Computed values

## Ba₅Sn₂Sb (space group I4/mcm, tetragonal), Sn-119 Mossbauer data
r2SCAN meta-GGA results
Sn Mössbauer isomer shift with respect to CaSnO₃ or SnO₂: 1.94 mm/s
quadrupolar splitting for Sn: -1.68 mm/s
V_zz(Sn): 20.2 ×10²¹ V/m²
electric field gradient asymmetry η at the tin nucleus: 0.19

## CaRu₂C₂ (space group I4/mmm, tetragonal)
r2SCAN meta-GGA results
volume per atom: 14.2 Å3/atom

## tricalcium tellurate (Ca₃TeO₆) (space group R-3, rhombohedral)
r²SCAN + spin-orbit coupling results
spin-splitting energy ΔE (VB): 0.00 meV
valence-band spin-splitting coefficient α: 0.00 eV Å
CB spin splitting: 0.00 meV
k-linear conduction-band spin-splitting coefficient: 0.00 eV Å

## Cr4Mn2Zn3N3 (space group C2/c)
r2SCAN meta-GGA results
volume per atom: 11.6 Å3/atom

## RbFeCl₃·2H₂O (space group Pcca, orthorhombic)
r²SCAN+U results
band gap pressure coefficient: 3.6 meV/GPa
computed band gap volume deformation potential: -0.07 eV
computed volume deformation potential of the minimum direct band gap: -0.07 eV
slope of ln(magnetic moment) vs. ln(volume): 0.00
bulk modulus −V(∂P/∂V): 20.1 GPa

## EuUO₃ (space group Pnma, orthorhombic)
r²SCAN+U results
ΔE to next VB (same spin): 0.00 eV

## Nb6MnRh (space group Pm-3)
r2SCAN meta-GGA results
modulus of rigidity: 86.6 GPa
modulus of elasticity in tension: 224 GPa
Poisson's ratio σ: 0.30
mass density: 8.68 g/cm3
bulk modulus −V(∂P/∂V): 183 GPa
universal elastic anisotropy index: 0.55

## CoTiI₆ (space group C2/m, monoclinic)
r²SCAN+U+rVV10 results
formation energy relative to the convex hull: 25 meV atom⁻¹
mass density: 5.06 g/cm3
DFT+SOC formation energy: -0.535 eV per atom

## Ba₇H₁₂At₂ (space group P-6, hexagonal)
HSE06 hybrid DFT results
computed smallest valence-to-conduction band separation at the same k-point: 4.08 eV
computed E_gap with SO coupling: 3.57 eV
computed smallest direct gap including spin–orbit coupling (SOC): 3.75 eV

## BaAu₄Al (space group C2/m, monoclinic)
r2SCAN meta-GGA results
volume per atom: 23.0 Å3/atom

## TlC6OF5 (space group P-1)
r²SCAN+rVV10 results
6s-projected electron count per Tl site in the occupied bands: 1.9
DOS-weighted average of E − E_VBM over occupied Tl 6s states: -3.47 eV
6p-projected electron count per Tl site in the occupied bands: 0.5
DOS-weighted average of E − E_VBM over occupied Tl 6p states: -4.14 eV
2p-projected electron count per C site in the occupied bands: 2.3
DOS-weighted average of E − E_VBM over occupied C 2p states: -6.36 eV

## AuIr(SO4)2 (space group C2/m)
r2SCAN meta-GGA results
mean Bader effective charge Q_B of Au: 0.68 e
mean Bader effective charge Q_B of Ir: 1.68 e
mean Bader effective charge Q_B of S: 4.07 e
mean Bader effective charge Q_B of O: -1.31 e

## Na₂UPuN₄ (space group P2/m, monoclinic)
r2SCAN meta-GGA results
shortest U–N bond length: 2.17 Å
shortest Pu–N bond length: 2.31 Å
shortest Na–N bond length: 2.60 Å

## Na₂PrHoSe₄ (space group P2/m, monoclinic)
r²SCAN+rVV10 results
splitting of the top two valence bands: 0.00 eV

## BaSrIn₂Sn₂ (space group P6₃/mmc, hexagonal)
r2SCAN meta-GGA results
reflectance at 450 nm: 53 %
reflectance at 550 nm: 54 %
reflectance at 633 nm: 55 %
reflectance at 650 nm: 55 %

## C₂₀H₁₂FIO₂S (space group P-1, triclinic)
r²SCAN+rVV10 results
magnitude of e²qQ/h at the I site: 1809 MHz
highest I NQR frequency: 543 MHz
V_zz(F): 27.2 ×10²¹ V/m²
electric field gradient asymmetry η at the fluorine nucleus: 0.21

## Li2AgP4O12 (space group P-1)
r²SCAN shifted to the HSE06 gap results
computed absorption edge offset above E_g: 0.03 eV
energy at which direct absorption first reaches 10 per micrometre: 2.51 eV
α_direct at λ = 589 nm: 0.00 per μm
photovoltaic efficiency limit of a 0.5 μm film from direct optical transitions: 3.3 %

## Rb₂Cu₃PaCl₁₂ (space group C2/m, monoclinic)
r²SCAN+U+rVV10 results
ħω_p: 0.62 eV
Fermi-surface rms average of v_F: 2.45 ×10⁵ m/s
ρλ: 357 ×10⁻¹⁶ Ω m²
ħω_p,min: 0.04 eV
maximum plasma energy ħω_p: 1.07 eV
ρλ product along the best axis: 124 ×10⁻¹⁶ Ω m²

## Ba₂Rh₃PdBi₄ (space group P-4m2, tetragonal)
r²SCAN+rVV10 results
ħω_p: 3.69 eV
Fermi-surface rms average of v_F: 4.43 ×10⁵ m/s
ρλ: 17.2 ×10⁻¹⁶ Ω m²
ħω_p,min: 2.25 eV
maximum plasma energy ħω_p: 4.23 eV
ρλ product along the best axis: 13.2 ×10⁻¹⁶ Ω m²

## CdGaCrO4 (space group Imma)
r²SCAN+U results
density of states effective mass for electrons: 0.32 m_e
N_C (300 K): 4.5e+18 cm⁻³
gap to the next-higher conduction band in the same spin channel: 0.88 eV
hole mass: 3.4 m_e
m_dh*: 7.1 m_e
VB effective density of states at 300 K: 4.7e+20 cm⁻³

## Ba2PtZn7 (space group P-4m2)
r2SCAN meta-GGA results
average atomic basin volume of barium from Bader analysis: 26.2 Å^3
average atomic basin volume of platinum from Bader analysis: 26.3 Å^3
average atomic basin volume of zinc from Bader analysis: 19.6 Å^3

## ZrIr₂Zn (space group Fm-3m, cubic)
r2SCAN meta-GGA results
bulk modulus: 221 GPa

## C4H6N2O (space group Fdd2)
r²SCAN+rVV10 results
2p-projected electron count per N site in the occupied bands: 3.4
DOS-weighted average of E − E_VBM over occupied N 2p states: -6.25 eV

## ZrTa₆C₃S₆ (space group C2/m, monoclinic)
r2SCAN meta-GGA results
average atomic basin volume of zirconium from Bader analysis: 13.2 Å^3
average atomic basin volume of tantalum from Bader analysis: 11.8 Å^3
average atomic basin volume of carbon from Bader analysis: 11.7 Å^3
average atomic basin volume of sulfur from Bader analysis: 22.8 Å^3